Task: estimate the LDA result for a bilayer of GaSe-type GaInS2 (S-Ga-In-S from the bottom) on SnS2 in AbC BccB stacking (sites lettered from the bottom, anions in capitals, strained to a common lattice) (remark: not checked against measurements).
Answer: energy relative to AbC AbbA stacking 1.97 meV per unit cell, interlayer spacing between the facing atomic planes 2.898 Å, electrostatic potential step (vacuum above minus below) -321.1 mV, interlayer shear mode of rigid layers 18.5 cm-1 and interlayer breathing mode of rigid layers 32.7 cm-1